With DFT (PBEsol), we obtain for rhombohedral SnHfO₃ (No. 160) a volume of 14.1 Å³ per atom. Calculations on Li2SiS3 (Cmc21) (at 6 GPa) with WC yield a volume of 17.3 Å³ per atom.